We ran DD-PBE0 on HSE06 geometries on Au on Si's site next to Bi on Si's site in diamond cubic Si in Fd-3m (charge -1, spin 1/2, about C1 symmetry, nucleus: Bi with 3 Si at 2.62 Å and 1 Au at 2.78 Å, part of the defect, 3.81 Å from the atom with the most spin) (remark: the isotropic part lacks core polarization) and found that its isotropic ²⁰⁹Bi hyperfine coupling a is -128 MHz and its anisotropic ²⁰⁹Bi hyperfine constant b (A∥ = a + 2b) is -2.57 MHz.
We ran r2SCAN on r2SCAN+rVV10 geometries on intact adsorbed AsH3 on clean In₀.₅Ga₀.₅As(110) (areal coverage of 0.69 per square nanometer) (remark: the alloy is an ordered stand-in) and found that its ΔVL on adsorption with respect to the adsorbate-free substrate is -0.42 eV.
When C transport along the Σ9 (114) symmetric [11̄0]-tilt grain boundary in face-centered cubic Cu is calculated with r²SCAN (remark: this method missed its lab check), the activation energy for diffusion along [11̄0] (including any defect formation energy) is 0.77 eV, the activation energy for diffusion along [221̄] (including any defect formation energy) is 1.41 eV, the minimum activation energy over directions, referenced to bulk diffusion is -0.39 eV and the activation energy in the easiest direction minus the bulk value, plus the segregation energy is -0.93 eV.
We ran r2SCAN molecular dynamics on the recoil ejection of Mo from the surface of F/Mo(110) at a coverage of 4.8 atoms/nm² (outward kick perpendicular to the surface on the Mo atom (10 Mo-Mo plus 2 Mo-F surface bonds, 1.37 Å below the top atom), 0.84 nm² supercell at 0 K) (remark: this method missed its lab check on differences between elements' cohesive energies; it probably has to squeeze past another atom; from the kinematics of one elastic head-on hit from behind, so not a sputtering threshold) and found that its He ion energy required to give the threshold recoil in a head-on elastic collision is 57.0 eV, its Ne ion energy required to give the threshold recoil in a head-on elastic collision is 15.3 eV, its Ar ion energy required to give the threshold recoil in a head-on elastic collision is 10.6 eV, its Kr ion energy required to give the threshold recoil in a head-on elastic collision is 8.80 eV, its Xe ion energy required to give the threshold recoil in a head-on elastic collision is 8.98 eV and its threshold incident electron energy Eth for knock-on ejection is 297 keV.
When a C atom (bonded to 3 H and C; 1.9 Å above the adsorbate-free surface's top heavy atom) of intact adsorbed ZnEt2 on fluorinated m-HfO₂(1̄11) slab with 18.3 F atoms per nm² of surface (areal coverage of 0.76 per square nanometer) is calculated with PBEsol ΔSCF on r2SCAN+rVV10 geometries (remark: not checked against measurements; the surface is metastable, as it has a lower form; a bond of the surface opens), the core-level C 1s binding-energy shift relative to C bonded to 3 H and C in gaseous ZnEt2 is -0.56 eV.
When a N atom occupying an O lattice site complexed with a F atom occupying an O lattice site in hafnon (hafnium silicate) (charge +1, spin 1/2, about Cs symmetry, nucleus: N with 1 Si at 1.74 Å and 2 Hf at 2.19 to 2.28 Å, part of the defect and with the most spin) is calculated with r2SCAN on HSE06 geometries (remark: in a test radical the isotropic part was over 25% off the all-electron value), the a_iso(¹⁴N) is 48.3 MHz and the ¹⁴N dipolar HFCC A_dip (A∥ = A_iso + 2A_dip) is 38.9 MHz.
When a Ga atom (neighbours O at 1.80, 1.83 and 1.87 Å; H at 1.64 Å; nearest metal Zn at 3.12 Å; 1.64 Å from the defect) at an O vacancy holding one H (charge +1; as H on metal; the missing O was bonded to 3 In and 1 Ga; nearest metals Ga at 1.9 Å, In at 2.3 Å, In at 2.5 Å, In at 2.8 Å and In at 3.5 Å) in amorphous InGaZnO_x (In/Ga/Zn molar ratio 10/1/1) is calculated with HSE06 ΔSCF on r2SCAN geometries (remark: not checked against measurements; a learned potential made the glass; without the cell's charged background, about 0.2 eV higher per unit of positive charge), the Ga 2p BE shift vs. mean Ga BE of the defect-free film is 0.32 eV.
We ran HSE06-D3(BJ)//r2SCAN+rVV10 with a ωB97M-V cluster correction on the etch step (*NH)SiF2(CH3) + HF(g) + H2O(g) → *NH2 + H2O(g) + SiF3(CH3)(g) (HF breaking the last Si-N back bond, with H2O as the proton's relay) on (101)-oriented α-cristobalite SiO₂ with 4.9 single surface silanol groups per square nanometer (1.63 nm² slab model) (remark: r2SCAN+rVV10 missed its lab check on barriers) and found that its forward barrier from the adsorbed state is 0.68 eV, its relative TS energy (separated reactants = 0) is -0.58 eV, its energy barrier for the back reaction from the adsorbed product complex is 0.72 eV and its maximum energy increase from any state to any later state along the reaction path, counting desorption is 0.84 eV.
When a Zn atom (bonded to 5 O; to 4 O without the defect; 3.82 Å from the defect) at interstitial H (charge +1; as a hydroxyl; nearest metals Zn at 2.4 Å, Zn at 2.5 Å, Zn at 2.5 Å, In at 2.8 Å and Zn at 2.9 Å) in a-In-Zn-O (cation ratio In:Zn = 2:1) is calculated with LAK on r2SCAN geometries (remark: such values missed their lab check; a learned potential made the glass), the QCC C_Q for Zn-67 is 21.1 MHz.
We ran ωB97M-V/C-PCM//B3LYP-D4 on the aqueous cleavage of the Si-H bond of SiH(SiH3)2-H (a cluster model of silicon) by F⁻ (no further explicit waters, etchant at 1 mol/L, associative path) (remark: this method missed its lab check; no saddle was found, so a constrained structure stands in for it; with so few waters the separated reactants lie too high, so the etchant seems too reactive) and found that its free energy of the Si–F bond-forming transition state TS1 relative to the isolated reactants at 25 °C is 0.2 kJ mol⁻¹.
We ran r²SCAN on the Ir-Al compound IrAl₃ in P6₃/mmc (Na₃As structure, under uniaxial tensile stress along [0001]) and found that its Ir-Al bond length (most elongated bond of this type) under a tensile strain of 12.5% is 2.924 Å, its Ir-Al bond length (most elongated bond of this type) under a tensile strain of 15% is 3.016 Å and its Ir-Al bond length (most elongated bond of this type) under a tensile strain of 17.5% is 3.113 Å.
We ran r2SCAN+rVV10//rev-vdW-DF2 on the dissociation of adsorbed SiFN(CH₃)₂ into adsorbed SiN(CH₃)₂ and F on Ni/Si-terminated NiSi(010) (b < a < c setting) (remark: the same calculation in rev-vdW-DF2 missed its lab check) and found that its forward activation barrier from the adsorbed reactant is 1.10 eV.
When In2O3 (Ia-3) with Tl on 1.56% of the In sites (4.8×10²⁰ cm⁻³) (periodic array of neutral dopants, site beside 6 O, at the undoped r2SCAN lattice, site symmetry 2, no spin-orbit coupling) is calculated with r²SCAN (remark: not checked against measurements; another form is close in energy, and other methods may prefer it), the electron–dopant coupling strength (RMS matrix element × cell volume, Δk = 0.54 Å⁻¹, 0.99 eV from the CB edge) is 93 eV Å³.
When a P atom occupying an O lattice site in tetragonal PTO (Wyckoff 2c, CN = 2 (Ti), d_avg = 1.97 Å) is calculated with DD-RSH-CAM, the minimum P–Ti interatomic distance in charge state -1 is 2.29 Å and the P off-site displacement, q = -1 is 0.25 Å.
When the reaction Al(CH3)(Cp)* → Al(CH3)* + (Cp)* on Al/Cu-terminated θ-CuAl2(101) is calculated with RPBE//rev-vdW-DF2, the forward activation barrier from the adsorbed reactant is 0.16 eV.
We ran ωB97X-D3(BJ) on the gas-phase ligand exchange Ta((CH3)3CN)(N(CH3)2)3 + SiH2Cl2 → Ta((CH3)3CN)(N(CH3)2)2Cl + SiH2ClN(CH3)2 and found that its singlet TS entropy with respect to the isolated reactants (step 2 of 2, 298 K, 1 bar) is -212.8 J/(mol K) and its zero-point part of the activation enthalpy with respect to the separated reactants in step 2 of the 2-step singlet mechanism is 11.6 kJ mol⁻¹.
We ran DD-PBE0 on HSE06 geometries on a Tc atom occupying a Ti lattice site in rutile titanium dioxide (charge +1, spin 1, about C2 symmetry, nucleus: Ti with 6 O at 1.88 to 2.03 Å, 3.01 Å from the atom with the most spin, mean of 2 alike) (remark: hardly checked against measurements for such a metal) and found that its isotropic hyperfine parameter a for ⁴⁷Ti is -5.04 MHz and its ⁴⁷Ti anisotropic hyperfine coupling b (A∥ = a + 2b) is -0.40 MHz.
We ran r2SCAN+rVV10//rev-vdW-DF2 on the reaction Ir(MeCp)(cod)* + O* → Ir(MeCp)* + cyclo[CH(O)CH2CH2CHCHCH2CH2CH]* on Ir(111) precovered with 5.0 O per nm² (1.61 nm² cell, cod: 1,5-cyclooctadiene) (remark: the same calculation in rev-vdW-DF2 missed its lab check on clean surfaces' barriers; the clean surface's value is doubtful; DFT didn't follow the whole path; the clean surface's cell may differ in width) and found that its change in transition-state energy from the clean surface, with both energies relative to the gas is 0.62 eV.
We ran r²SCAN on a missing C atom complexed with a B atom occupying a C lattice site in 3C-silicon carbide (3C polytype, charge state +1, point group Cs) and found that its average distance between the defect B atom and 3 neighboring Si atoms is 1.899 Å and its total spin magnetic moment is 0 μ_B.
We ran HSE06 on a missing N atom complexed with a Ga atom occupying an Al lattice site in 2H-aluminum nitride (total magnetic moment 1 μB for q = 0 and 0 μB for q = -1, metastable configuration at q = 0) (remark: such barriers missed their lab check, and real ones can be far lower) and found that its Eb,n (classical, CC diagram, q = 0 before capture) is 0.05 eV and its electron capture barrier from Marcus theory (initial charge state 0) is 0.04 eV.
We ran r2SCAN+rVV10 on the etch step (*Ge)GeCl3 + Cl(g) → *Ge• + GeCl4(g) (Cl• breaking the last Ge-Ge back bond) on Ge(111):H with one H per top Ge (A = 1.25 nm² per surface cell) (remark: its electronic state is in doubt; the saddle covers only a later part of the step) and found that its germanium-chlorine distance in the transition-state geometry, for the bond that forms is 2.15 Å, its Ge···Ge separation in the transition state, a bond that is broken is 3.10 Å and its lower bound on the imaginary frequency of the transition state is 46 1/cm.
When the etch step *Sr + *OH + HBr(g) → *Sr-Br + H2O(g) (HBr turning OH into H2O, with its Br going to Sr) on hydroxylated tetragonal SrTiO3(001), SrO-ended, with 3.3 OH that bridge two Sr and 3.3 lattice OH per nm² (1.21 nm² cell) is calculated with r2SCAN+rVV10 (remark: not checked against measurements; a higher saddle may lie on the way; no saddle was found; the surface is metastable, as it has a lower form), the highest overall barrier between any state and a later state, with the desorption step counted is 0.62 eV.
We ran optB86b-vdW on r2SCAN geometries on interstitial W in ZrC in Fm-3m (remark: not checked against measurements) and found that its dissolution energy of W, referenced to bulk W is 8.85 eV.
When an O atom (of a hydroxyl; neighbours Ga at 1.88 Å (which has 4 O), In at 2.21 Å (6 O); H at 1.000 Å; 1.0 Å from the defect) at interstitial H (charge +1; as a hydroxyl; nearest metals Ga at 2.3 Å, In at 2.6 Å, Ga at 2.8 Å, Ga at 2.8 Å and Ga at 2.9 Å) in amorphous InGaZnO_x (In/Ga/Zn molar ratio 1/2/1) is calculated with r²SCAN (remark: such values missed their lab check; a learned potential made the glass), the oxygen-17 quadrupolar coupling C_Q is 5.18 MHz and the EFG asymmetry parameter η is 0.67.
When WS₂ (2H polytype, P63/mmc) containing 7.7×10²⁰ Zr atoms per cm³ on 4.17% of its W lattice sites (bulk layered crystal, neutral periodic doping, lattice not relaxed after doping (undoped r2SCAN+rVV10), site symmetry -6m2) is calculated with r2SCAN+rVV10 (remark: not checked against measurements), the interatomic distance from Zr averaged over its first nearest neighbors (1NN) is 2.509 Å, the Zr off-centering distance is 0.00 Å and the mean NN distance dNN of the replaced atom (undoped host) is 2.409 Å.
When an extra Nb atom in hydrogenated amorphous silicon nitride (SiN:H) with 20% H (charge +2, Fermi level at mid-gap, mean over cells' lowest sites) is calculated with DD-PBE0 on r2SCAN geometries (remark: not checked against measurements; the glass is a bond-switching model), the dissolution energy with respect to a free Nb atom is -3.98 eV.
We ran r2SCAN+rVV10 on r2SCAN geometries on one impact of a neutral 35 eV Ar atom on bare a-Al₂O₃ surface (impacting along the normal, with in-plane distances of 0.79 Å from O (0.6 Å below the surface top) and 0.88 Å from Al (1.2 Å below the surface top), at 0 K) (remark: not checked against measurements; one trajectory, not a mean; a learned potential made the glass) and found that its reaction energy for initial slab + free projectile → relaxed slab + outgoing species at rest is 1.67 eV.
When solid Fe2(C3H6Se2)(CO)6 (C3H6Se2 has SMILES [Se-]CCC[Se-]) (molecular crystal, space group P21, 2 formula units per primitive cell, an ordered model of a disordered crystal) is calculated with r2SCAN+rVV10//rev-vdW-DF2 (remark: the same calculation in rev-vdW-DF2 missed its lab check on differences between like compounds; melting and decomposition are ignored), the log10(p_vap/Pa) at 25 °C is -2.3, the log10(p_vap/Pa) at 75 °C is 0.5, the log10(p_vap/Pa) at 125 °C is 2.5 and the subl. temp. (VP = 1 mmHg) is 387 K.
We ran HSE06 on an O vacancy with 2 N in place of 2 O beside it near the interface of SiO2 on the polar faces of GaN (SiO₂/GaN interface #1 (Ga-polar, (0001)), 0.7 Å on the amorphous SiO₂ side) (remark: one site in one model; the defect moves or rebonds away from this site) and found that its M_tot (spin) for charge state -2 is 0.00 μ_B.
We ran PBEsol ΔSCF on r2SCAN+rVV10 geometries on a surface As atom (bonded to 3 Ga, and to F of the adsorbate; 0.4 Å below the adsorbate-free surface's top heavy atom) beside reacted F2 (split into F (on As) and F (on Ga)) on clean GaAs(110) (areal coverage of 0.74 per square nanometer) (remark: its lab check passed, but had no case like this; its calibration, in a metal, may not carry over; other products may be lower) and found that its BE(As 3d5/2) relative to E_vac of the surface prior to adsorption (single-line experimental calibration) is 46.96 eV.
When a N atom occupying an O lattice site complexed with a Mg atom occupying a Zr lattice site in monoclinic zirconium dioxide (charge +2, spin 1/2, on the O site with 3 Zr at a mean 2.09 Å, about C1 symmetry, nucleus: Zr with 6 O at 2.00 to 2.30 Å and 1 N at 2.63 Å, 2.63 Å from the atom with the most spin) is calculated with r2SCAN on HSE06 geometries, the ⁹¹Zr quadrupole coupling constant CQ is 55.4 MHz and the local spin population from Voronoi analysis is 0.028 electrons.
When the reaction Hf-O + NH3 → Hf-NH2 + H-O of one molecule with one Hf-O bond in HfAl₂O₅ (amorphous) (single representative site, r(Hf–O) = 2.12 Å, 6 O on the attacked Hf, 2 Al + 1 Hf on the leaving O, angles to the bond 117°/132°) is calculated with r2SCAN on r2SCAN+rVV10 geometries (remark: barely checked against measurements; a learned potential made the glass; other bonds change too; probably about 0.2 eV too low, to judge by coupled cluster on molecules; the search is unsure in glasses with a metal; the attacked bond doesn't fully break), the transition state energy ETS (referenced to the free gas and pristine glass) is 2.74 eV.